Simulation summary

crystal; system; theory; result
ZnO (zinc(II) oxide); Mn_{Zn}, charge +1, spin 2, about Cs symmetry; HSE06; "net spin magnetization summed over all Mn sites 3.74 electrons; net spin magnetization summed over all O sites 0.22 electrons; net spin magnetization summed over all Zn sites 0.04 electrons"
Si (silicon); Mnᵢ, charge +2, spin 5/2, about Td symmetry; HSE06; "net spin magnetization summed over all Mn sites 4.19 electrons; net spin magnetization summed over all Si sites 0.81 electrons"